Within r²SCAN+rVV10 with HSE06 band edges, Pb2ZrTiO6 (110) (I4mm) [perovskite (100)] with a BaNb4O6 (001) (P4/mmm) overlayer (remark: this method failed a lab check: a barrier's change between two metals on one substrate) is found to have an n-type Schottky barrier of 0.47 eV.
TlI (010) (Cmcm) with a TiC (100) (Fm-3m) overlayer was studied in r²SCAN+rVV10 with HSE06 band edges (remark: this method failed a lab check: a barrier's change between two metals on one substrate), where its n-type Schottky barrier equals 1.11 eV.
an Er3Si5/InGaAs2 (001) Schottky contact was studied in r²SCAN with HSE06 band edges (remark: this method failed a lab check: a barrier's change between two contacts on one III–V crystal; this method failed a lab check: a barrier's change between two nitrides or other such compounds on Si or Ge; 4f levels left out), where its n-type Schottky barrier equals -0.36 eV and its p-type Schottky barrier equals 0.87 eV.
Experimentally, Au on ZnS has a Schottky barrier for electrons of 2 eV (298 K, vacuum-cleaved surface, photoresponse). Fm-3m Au(111) on F-43m ZnS(111)A was studied in r²SCAN+rVV10 with HSE06 band edges (remark: this method failed a lab check: a barrier's change between two metals on one substrate), where its n-type Schottky barrier equals 2.08 eV and its p-type Schottky barrier equals 1.33 eV.
Within r²SCAN with HSE06 band edges, a Sc/CdZnTe2 (001) Schottky contact (remark: this method failed a lab check: a barrier's change between two contacts on one III–V crystal; this method failed a lab check: a barrier's change between two nitrides or other such compounds on Si or Ge) is found to have an n-type Schottky barrier of 0.21 eV.
Within r²SCAN with HSE06 band edges, an Y/InAlP2 (001) Schottky contact (remark: this method failed a lab check: a barrier's change between two contacts on one III–V crystal; this method failed a lab check: a barrier's change between two nitrides or other such compounds on Si or Ge) is found to have an n-type Schottky barrier of 0.99 eV and a p-type Schottky barrier of 1.24 eV.
Within r²SCAN with HSE06 band edges, an InP3/GaN (0001) Schottky contact (remark: this method failed its lab check) is found to have an n-type Schottky barrier of 0.36 eV and a p-type Schottky barrier of 2.80 eV.
Within r²SCAN+rVV10 with HSE06 band edges, monolayer BiOI on Pd(111) (remark: this method failed a lab check: a barrier's change between two contacts, against spectra) is found to have an n-type Schottky barrier of -0.328 eV.
Within r²SCAN with hybrid band edges, GaAs covered by Ti0.9Sc0.1O1.95 (remark: a learned potential made the glass; this method failed its lab check) is found to have a ΔEc (insulator minus the semiconductor) of 0.78 eV.
Within r²SCAN with HSE06 band edges, a Eu/β-Ga2O3 (-201) Schottky contact (remark: this method failed its lab check) is found to have an n-type Schottky barrier of -0.19 eV and a p-type Schottky barrier of 4.38 eV.
Within r²SCAN with hybrid band edges, GaN covered by Ti0.8Ta0.2O2.1 (remark: a learned potential made the glass; this method failed a lab check: barrier for electrons) is found to have a ΔEc (insulator minus the semiconductor) of 0.885 eV.
Within r²SCAN+rVV10 with HSE06 band edges, TlI (010) (Cmcm) with a HfTe2 (0001) (P-3m1) overlayer (remark: this method failed a lab check: a barrier's change between two metals on one substrate) is found to have an n-type Schottky barrier of 1.66 eV.
the PbI2 monolayer/CoSi2 (111) interface was studied in r²SCAN+rVV10 with HSE06 band edges (remark: this method failed a lab check: a barrier's change between two contacts, against spectra), where its n-type Schottky barrier equals 0.59 eV.
Within r²SCAN+rVV10 with HSE06 band edges, Ge4As2Te7 (0001) (R-3m) with a TaC (100) (Fm-3m) overlayer (remark: this method failed a lab check: a barrier's change between two metals on one substrate) is found to have an n-type Schottky barrier of -0.09 eV.
amorphous Sc0.8Nb0.2O1.7 on 4H-SiC was studied in r²SCAN with hybrid band edges (remark: a learned potential made the glass; this method failed a lab check: barrier for electrons), where its ΔEc (insulator minus the semiconductor) equals -0.031 eV.
Ca2Ta2O7 (100) (Fd-3m) with a Bi (01-12) (R-3m) overlayer was studied in r²SCAN+rVV10 with HSE06 band edges (remark: this method failed a lab check: a barrier's change between two metals on one substrate), where its n-type Schottky barrier equals 0.97 eV and its p-type Schottky barrier equals 2.75 eV.
the Pt (001)–lithium niobate-structured LiTaO3 (11−20) interface was studied in r²SCAN+rVV10 with HSE06 band edges, where its n-type Schottky barrier equals 2.01 eV.
PbCl2 (100) (Pnma) with a TiN (100) (Fm-3m) overlayer was studied in r²SCAN+rVV10 with HSE06 band edges (remark: this method failed a lab check: a barrier's change between two metals on one substrate), where its n-type Schottky barrier equals 0.20 eV.
a ZrGa/InGaAs2 (001) Schottky contact was studied in r²SCAN with HSE06 band edges (remark: this method failed its lab check), where its n-type Schottky barrier equals 0.12 eV.
the BiOCl monolayer/Ag (111) interface was studied in r²SCAN+rVV10 with HSE06 band edges (remark: this method failed a lab check: a barrier's change between two contacts, against spectra), where its n-type Schottky barrier equals -0.381 eV.
the BiOBr monolayer/Ag (100) interface was studied in r²SCAN+rVV10 with HSE06 band edges (remark: this method failed a lab check: a barrier's change between two contacts, against spectra), where its n-type Schottky barrier equals -0.578 eV.
an Y3Si5/Cd2SeTe (110) Schottky contact was studied in r²SCAN with HSE06 band edges (remark: this method failed a lab check: a barrier's change between two contacts on one III–V crystal; this method failed a lab check: a barrier's change between two nitrides or other such compounds on Si or Ge), where its n-type Schottky barrier equals -0.37 eV and its p-type Schottky barrier equals 1.47 eV.
ZnAs (001) (Pbca) with a NbSb2 (20-1) (C2/m) overlayer was studied in r²SCAN+rVV10 with HSE06 band edges (remark: this method failed a lab check: a barrier's change between two metals on one substrate), where its n-type Schottky barrier equals 0.75 eV and its p-type Schottky barrier equals 0.16 eV.
monolayer Bi2Te3 on IrTe2 was studied in r²SCAN+rVV10 with HSE06 band edges (remark: this method failed a lab check: a barrier's change between two contacts, against spectra), where its n-type Schottky barrier equals -0.403 eV and its p-type Schottky barrier equals 0.84 eV.